First-principles data

Q: What does DFT-r2SCAN give for Sb_Ta substitutional defect in amorphous Ru50Ta50 (mean value over the sites sampled) (remark: not checked against measurements; a learned potential made the glass; only 2 sites gave a value; sites were chosen for an easy hop of the host's atom)?
A: The vacancy-mediated migration barrier into an adjacent Ta vacancy is 0.42 eV.